First-principles data

| compound | system | method | HOMO level of the slab relative to vacuum [eV] | lowest unoccupied state of the slab, referenced to the vacuum level [eV] |
|---|---|---|---|---|
| α-cristobalite SiO2(101) with 4.9 single silanols per nm², after replacing 4.9 OH per nm² by Cl | 1.63 nm² slab cell | r2SCAN+rVV10 | -8.56 | -1.79 |